Calculated properties

Task: estimate the DFT-HSE06 result for F on O's site in amorphous InGaZnO4 (mean over 3 sites with 1 In + 2 Ga + 1 Zn around the replaced O) (remark: a learned potential made the glass; not checked against measurements; some sites trap no further electrons; some of its traps are shallow in r2SCAN, and may ionise in a larger cell).
Answer: transition level below conduction band (+1/-1) -0.81 eV